DFT results

ordered NbSe<sub>1.75</sub>Te<sub>0.25</sub> (space group P3m1) / PBE+D3(BJ) (remark: doubtful) / density of states within about 0.4 eV of the Fermi energy: 0.738 states/eV per atom
GePb2SiC3Sn (space group Pmm2) / DFT (PBEsol) / density of states within about 0.4 eV of the Fermi energy: 0.079 states/eV per atom / mixing enthalpy with respect to Pmm2 GeSi<sub>3</sub>C<sub>3</sub>Sn and Pmm2 GePb<sub>3</sub>C<sub>3</sub>Sn: 67.29 meV atom⁻¹
ordered Ta<sub>0.25</sub>Nb<sub>0.75</sub>O<sub>2</sub> (space group Cmmm) / DFT (PBE) / density of states within about 0.4 eV of the Fermi energy: 0.467 states/eV per atom
HfTi<sub>4</sub>VN<sub>6</sub> (space group P3m1), O<sub>N</sub> center (site 2 of 6), doped with 4.17% oxygen / DFT (r2SCAN) (remark: doubtful: a reported test of magnetic order or of stability may not show what is said of it) / density of states within about 0.4 eV of the Fermi energy: 0.437 states/eV per atom